Computed values

MgHfZn17 (R3m, no. 160) was studied in r2SCAN, where its closest Zn–Zn contact distance equals 2.48 angstrom, its Mg–Zn nearest-neighbor distance equals 2.91 angstrom and its Hf–Zn nearest-neighbor distance equals 3.00 angstrom.
Within r2SCAN, Ba2Ir2In (Immm) is found to have an optical reflectivity R at 450 nm of 47 %, an optical reflectivity R at 550 nm of 47 %, an optical reflectivity R at 633 nm of 48 % and an optical reflectivity R at 650 nm of 49 %.
Sc4RhGa12 (Im-3m) was studied in r2SCAN, where its plasma frequency equals 3.94 eV, its Fermi velocity v_F (rms) equals 6.39 ×10⁵ m/s and its resistivity–mean free path product (ρλ) equals 21.5 ×10⁻¹⁶ Ω m².
Within r2SCAN, Ca2Pt2In3 (C2/m, no. 12) is found to have an optical reflectivity R at 450 nm of 50 %, an optical reflectivity R at 550 nm of 55 %, an optical reflectivity R at 633 nm of 59 % and an optical reflectivity R at 650 nm of 60 %.
C36 TaZn2 was studied in r2SCAN, where its formation energy equals -0.16 eV atom⁻¹.
Within r2SCAN+rVV10, Ba2ZnSb2 (Ibam, no. 72) is found to have an average electron effective mass of 0.84 m_e.
Fr2ZrBr6 (Fm-3m, no. 225) was studied in r2SCAN+rVV10, where its electron DOS mass m_de equals 5.7 m_e, its effective conduction band density of states (300 K) equals 3.4e+20 per cm³, its spacing of the two lowest CBs equals 0.00 eV, its hole effective mass m_p* equals 1.8 m_e, its hole DOS effective mass equals 7.1 m_e and its effective valence band density of states (300 K) equals 4.7e+20 per cm³.
Within r2SCAN+rVV10, CsLaFeS3 (P21/m, no. 11) is found to have an electron DOS mass m_de of 14 m_e, an effective conduction band density of states (300 K) of 1.3e+21 per cm³, an E(next same-spin CB) − E(lowest CB) of 0.31 eV, a hole effective mass m_p* of 9.4 m_e, a hole DOS effective mass of 8.2 m_e and an effective valence band density of states (300 K) of 5.9e+20 per cm³.
Within r2SCAN, PtSc6O12 (R-3) is found to have a plasma frequency of 0.58 eV, a Fermi velocity v_F (rms) of 0.90 ×10⁵ m/s, a resistivity–mean free path product (ρλ) of 146 ×10⁻¹⁶ Ω m², an ω_p,min of 0.49 eV, a maximum plasma frequency of 0.72 eV and a ρλ product along the best axis of 98.8 ×10⁻¹⁶ Ω m².
C14H20Co3N22O10 (P-1) was studied in r2SCAN+rVV10, where its energy above the ground-state hull equals 296 meV atom⁻¹, its atomisation energy per atom equals 4.62 eV atom⁻¹ and its ρ equals 1.88 g/cm^3.
Within r2SCAN+rVV10, SrAl2Cl8 (I41/acd) is found to have a number of 3p electrons per aluminum atom in filled states of 1.5, a number of 3p electrons per chlorine atom in filled states of 5.5 and a chlorine 3p band centre (filled states only, valence band top at zero) of -1.20 eV.
Ba2InAsSe5 (Cmc21, no. 36) was studied in r2SCAN with spin–orbit coupling, where its band gap E_g including spin-orbit coupling (r2SCAN) equals 1.28 eV.
Within r2SCAN+rVV10, RbAgPbCl6 (P312, no. 149) is found to have an energy above the ground-state hull of 95 meV atom⁻¹, an atomisation energy per atom of 2.84 eV atom⁻¹, a ρ of 3.58 g/cm^3 and an energy of formation including the spin-orbit interaction of -1.149 eV atom⁻¹.
Within r2SCAN, Na2ZnSi2O6 (Fdd2, no. 43) is found to have a Pugh's ratio B/G of 1.72, a longitudinal acoustic velocity of 5.95 km s⁻¹, a shear wave velocity of 3.41 km s⁻¹, an average acoustic velocity of 3.79 km s⁻¹, a T_Debye of 482 K and a minimum lattice thermal conductivity of 1.3 W/m-K.
Within r2SCAN, barium amide (I41/amd, no. 141) is found to have an electron DOS mass m_de of 0.49 m_e, an effective conduction band density of states (300 K) of 8.7e+18 per cm³, a spacing of the two lowest CBs of 1.76 eV, a hole effective mass m_p* of 1.2 m_e, a hole DOS effective mass of 8.0 m_e and an effective valence band density of states (300 K) of 5.7e+20 per cm³.
Hf2TaVGe2 (Immm, no. 71) was studied in r2SCAN, where its V–Ge nearest-neighbor distance equals 2.65 angstrom, its Ta–V nearest-neighbor distance equals 2.67 angstrom and its Hf–Ge nearest-neighbor distance equals 2.75 angstrom.
Within r2SCAN, WMoCr (I4mm, no. 107) is found to have a formation energy of 0.15 eV atom⁻¹.
Ca2LaSnO (P4/mmm, no. 123) was studied in r2SCAN, where its resistivity × MFP, worst axis equals 22.4 ×10⁻¹⁶ Ω m².
Within r2SCAN, CuAg8Zn2 (C2/m, no. 12) is found to have a formation energy of 0.02 eV atom⁻¹.
Within r2SCAN, Ca2LaZn2 (Cmcm, no. 63) is found to have a plasma frequency of 2.41 eV, a Fermi velocity v_F (rms) of 3.26 ×10⁵ m/s, a resistivity–mean free path product (ρλ) of 30.6 ×10⁻¹⁶ Ω m², an ω_p,min of 1.32 eV, a maximum plasma frequency of 3.31 eV and a ρλ product along the best axis of 18.2 ×10⁻¹⁶ Ω m².
Within r2SCAN+rVV10 shifted to the HSE06 gap, Ra2Po3 (P-1, no. 2) is found to have a static refractive index n(0) of 3.24, an electronic part of the relative permittivity (ε_el) of 10.5, a long-wavelength birefringence of 1.867, an optical birefringence at 589 nm of 0.014, an optical absorption edge at 1 μm⁻¹ (direct transitions only) of 1.36 eV and a calculated absorption onset relative to the band gap of 0.28 eV.
Within r2SCAN, Rb3OsH7 (Fmm2, no. 42) is found to have an Os–H nearest-neighbor distance of 1.66 angstrom and a Rb–H nearest-neighbor distance of 2.70 angstrom.
Sr4In3Ga (Pmm2) was studied in r2SCAN, where its interband contribution to ε_2 at 0.5 eV equals 14, its interband contribution to ε_2 at 0.75 eV equals 16, its interband contribution to ε_2 at 1 eV equals 19, its interband contribution to ε_2 at 1.25 eV equals 19, its interband contribution to ε_2 at 1.5 eV equals 23 and its interband contribution to ε_2 at 2 eV equals 15.
Ag2PdRuF8 (P-1, no. 2) was studied in r2SCAN, where its average spin moment per Ru atom including induced moments equals 2 μB.